DFT results

Compound & Space group & System & Theory & Result \\
\hline
HfFe₂Al & Fm-3m & uniaxially strained by +2% along [110] & PBEsol & volume 13.3 Å³ per atom \\
Ca4O2TeSe & Amm2 & - & MACE-MPA-0 (machine-learned potential) & shear modulus (Hill average) 13.63 GPa; Young's modulus (Hill average) 37.49 GPa; Poisson's ratio (Hill average) 0.375; longitudinal speed of sound in a polycrystal 4.353 km/s; transverse speed of sound in a polycrystal 1.946 km/s; elastic Debye temperature 229.8 K \\